Calculations on AuOSeY (space group P2₁) with r²SCAN yield an electron mass (along a) of 0.72 m_e, an electron mass (along b) of 0.79 m_e and an electron mass (normal to the ab plane) of 43 m_e.

Calculations on CsAg2BiCl6 (space group R3) with r2SCAN+rVV10 yield an electron mass (in the ab plane) of 0.92 m_e and an electron mass (along c) of 3.4 m_e.

With r2SCAN+rVV10, we obtain for (NH4)2Cu(PO3F)2·2H2O (space group C2/m) an electron mass (along b) of 8.4 m_e.

With r2SCAN+rVV10, we obtain for CuI₄Li₃ (space group I4̄2m) an electron mass (in the ab plane) of 0.33 m_e and an electron mass (along c) of 0.35 m_e.

Calculations on Mg2AuAlSe4 (space group I-42m) with r2SCAN+rVV10 yield an electron mass (in the ab plane) of 0.18 m_e and an electron mass (along c) of 0.20 m_e.

With r²SCAN, we obtain for MgP₄Si₂Zn (space group I4̄) an electron mass (in the ab plane) of 0.30 m_e and an electron mass (along c) of 0.57 m_e.

Calculations on Cl₁₀Cs₄Mg₃ (space group I4/mmm) with r2SCAN+rVV10 yield an electron mass (in the ab plane) of 0.40 m_e and an electron mass (along c) of 0.88 m_e.

Calculations on Zn2GeSiN4 (space group I-4) with r²SCAN yield an electron mass (in the ab plane) of 0.27 m_e and an electron mass (along c) of 0.27 m_e.

With r²SCAN, we obtain for AgAuBaS₂ (space group Cmme) an electron mass (along b) of 0.25 m_e, an electron mass (along c) of 1.2 m_e and an electron mass (along a) of 1.3 m_e.

Calculations on AgMg₂O₆W (space group P1) with r²SCAN yield an electron mass (at 13° from [101]) of 1.3 m_e, an electron mass (at 17° from [10−1]) of 2.7 m_e and an electron mass (at 8° from the normal to the ac plane) of 9.3 m_e.

With r2SCAN+rVV10, we obtain for C₁₃H₁₇BrCl₂N₂OPtS (space group P1̄) an electron mass (at 7° from b) of 4.0 m_e and an electron mass (at 22° from a) of 14 m_e.

Calculations on BiNa₅O₅ (space group C2/m) with r²SCAN yield an electron mass (normal to the ab plane) of 0.38 m_e, an electron mass (along b) of 0.45 m_e and an electron mass (along a) of 0.50 m_e.